Computed values

Q: What does PBEsol (partly with r2SCAN force constants) + T-matrix and Boltzmann transport give for interstitial Na in zinc-blende GaAs (F-43m) (charge +1, no free-carrier scattering) (remark: the same calculation in r2SCAN missed its lab check on dopants that give free carriers; the defect's scattering is probably a little low)?
A: The n$_{defect}$ for a 10% reduction in κ$_L$ at 300 K is 3.1e+19 cm^-3 and the n$_{defect}$ for a 50% reduction in κ$_L$ at 300 K is 5.9e+20 cm^-3.